trigonal TaSn$_{3}$S$_{5}$Te$_{3}$ (P3m1) | rev-vdW-DF2 | volume 25 Å³ per atom
Mg2Pb3GeSn2S8 (C2/m) | r²SCAN | volume 23 Å³ per atom
rhombohedral GdAuAl$_{4}$Ge$_{2}$ (R$\bar{3}$m) | r²SCAN | volume 20 Å³ per atom
orthorhombic TaRh$_{2}$ (Cmmm) | GGA-PBEsol | volume 15 Å³ per atom
rhombohedral Ta$_{3}$Nb$_{4}$C$_{2}$N$_{5}$ (R3m), at 8 GPa | GGA-PBEsol | volume 10 Å³ per atom
orthorhombic Ca$_{2}$CeIr (Cmcm) | HSE03 | volume 32 Å³ per atom
orthorhombic Ti$_{5}$Co$_{6}$Cu (Immm), +3% uniaxial strain along [001] | HSE | volume 12 Å³ per atom
tetragonal CaCrRh$_{2}$ (P4/mmm) | GGA-PBEsol | volume 16 Å³ per atom
MgIrSn2 (Cmcm) | r²SCAN | volume 20 Å³ per atom
Y2OsPt3Si4 (P-4m2), +1.2% biaxial strain in the (001) plane | HSE | volume 17 Å³ per atom
In5GaP4Sb2 (Pmm2), -1.6% biaxial strain in the (010) plane | BEEF-vdW | volume 28 Å³ per atom
cubic AuSnSb (P2$_{1}$3) | BEEF-vdW | volume 27 Å³ per atom